First-principles data

HISS gives Cu2CdTiS2Se2 in Fmm2 a theoretical smallest direct gap of 2.185 eV.